formula & case & theory & remark & segregation energy from a substitutional site in bulk Rh (negative if bound) [eV] \\
\hline
Mo impurity at the Sigma 11 (113) symmetric tilt boundary about [1$\bar{1}$0] in fcc Rh & solute at the most compressed Rh site of the GB, 1 atom per 0.84 nm² & r2SCAN meta-GGA & this method missed its lab check & 0.03 \\